Crystal; Symmetry; System; Method; Result
BaIn2Ir4Sn4; I-42m; -; r²SCAN; "lattice constant a 7.130 Å; lattice constant c 9.623 Å; density 10.93 g/cm³; mean distance to the nearest neighbour 2.701 Å; shortest distance between two atoms 2.585 Å"
layered hexagonal MgMoN2; -; chlorine dopant on a nitrogen site (Cl_N), 1 out of 16; r²SCAN; "lattice constant a 2.940 Å; lattice constant c 10.74 Å; mean distance from the doped site to its 6 nearest neighbours 2.343 Å; change in volume per atom 4.218 %"
lanthanum chromium aluminum sulfide La3CrAlS7; P63, #173; -; r²SCAN; "lattice constant a 10.25 Å; lattice constant c 6.042 Å"
intermetallic PtRu3Al4; P4/mmm, #123; -; r²SCAN; "lattice constant a 3.011 Å; lattice constant c 11.89 Å; density 9.338 g/cm³; mean distance to the nearest neighbour 2.566 Å; mean distance from Ru to its 8 nearest neighbours 2.574 Å"
intermetallic TiV8Mo3; P3m1, #156; manganese dopant on a vanadium site (Mn_V) (site 1 of 4), 1 out of 24; r²SCAN; "lattice constant a 4.979 Å; lattice constant c 7.918 Å; mean distance from the doped site to its 6 nearest neighbours 2.409 Å; change in volume per atom -0.602 %"
yttrium palladium zinc silicide Y2Pd4ZnSi3; P-4m2, #115; -; r²SCAN; "lattice constant a 4.158 Å; lattice constant c 10.01 Å"
intermetallic Cu2Al; P-3m1, #164; -; r²SCAN; "lattice constant a 4.115 Å; lattice constant c 5.044 Å; density 6.916 g/cm³; mean distance to the nearest neighbour 2.493 Å; shortest distance between two atoms 2.479 Å"
platinum germanide Pt2Ge; P31m, #157; zinc dopant on a germanium site (Zn_Ge) (site 1 of 2), 1 out of 18; PBEsol; "lattice constant a 6.743 Å; lattice constant c 3.472 Å; mean distance from the doped site to its 9 nearest neighbours 2.589 Å; change in volume per atom -0.108 %"
barium palladium aluminum boride Ba2Pd6AlB; C2/m, #12; -; PBEsol; "lattice constant a 10.30 Å; lattice constant b 5.945 Å; lattice constant c 7.086 Å"
MoSeTe; -; bismuth dopant on a tellurium site (Bi_Te) in a sheet, 1 out of 12; r²SCAN; "lattice constant a 3.414 Å; lattice constant b 5.941 Å; height between the outermost atoms 3.995 Å; mean distance from the doped site to its 3 nearest neighbours 2.883 Å; change in area per atom -0.449 %"
rubidium palladium selenide Rb2PdSe2; Immm, #71; -; r²SCAN; "lattice constant a 3.807 Å; lattice constant b 7.663 Å; lattice constant c 10.15 Å"
intermetallic Ta8Nb; I4/mmm, #139; -; r²SCAN; "lattice constant a 9.915 Å; lattice constant c 3.306 Å; density 15.74 g/cm³; mean distance to the nearest neighbour 2.857 Å; shortest distance between two atoms 2.855 Å"